Simulation summary

| Crystal | System | Theory | Remark | C_Q(⁷¹Ga) [MHz] | Asymmetry parameter η of the electric field gradient tensor |
|---|---|---|---|---|---|
| amorphous In-Ga-Zn oxide (In:Ga:Zn = 1:4:1) | Ga atom (neighbours O at 1.80, 1.86, 1.86 and 1.87 Å; nearest metal Ga at 3.11 Å; 2.56 Å from the defect) at an O vacancy (charge +2; the missing O was bonded to 1 In and 2 Ga; nearest metals Ga at 2.6 Å, In at 2.6 Å, Ga at 2.8 Å, Ga at 3.0 Å and Ga at 3.2 Å) | r2SCAN meta-GGA | such values missed their lab check; a learned potential made the glass | -12.2 | 0.28 |